With PBEsol on HSE06 geometries, we obtain for substitutional Co on the Al site in α-aluminum(III) oxide (R-3c) (charge +1, spin 1/2, about C3 symmetry, nucleus: Co with 6 O at 1.86 to 1.90 Å, part of the defect and with the most spin) (remark: not checked against measurements) a quadrupole coupling eQVzz/h of ⁵⁹Co of 124 MHz.
With DD-PBE0 on HSE06 geometries, we obtain for a substitutional Co dopant in diamond (carbon) (charge -1, spin 1, about C3v symmetry, nucleus: Co with 4 C at 1.76 Å, part of the defect and with the most spin) (remark: not checked against measurements) a quadrupole coupling eQVzz/h of ⁵⁹Co of 198 MHz.
With DD-PBE0 on HSE06 geometries, we obtain for substitutional Co on the In site in bixbyite diindium trioxide (charge -1, spin 3/2, on the In site with 6 O at a mean 2.19 Å, about C2 symmetry, nucleus: Co with 6 O at 2.09 to 2.24 Å, part of the defect and with the most spin) (remark: not checked against measurements) a quadrupole coupling eQVzz/h of ⁵⁹Co of 66.4 MHz.
Calculations on substitutional Co on the Zr site in monoclinic zirconium(IV) oxide (P21/c) (charge -2, spin 3/2, about C1 symmetry, nucleus: Co with 6 O at 2.06 to 2.32 Å, part of the defect and with the most spin) with PBEsol on HSE06 geometries (remark: not checked against measurements) yield a quadrupole coupling eQVzz/h of ⁵⁹Co of 72.0 MHz.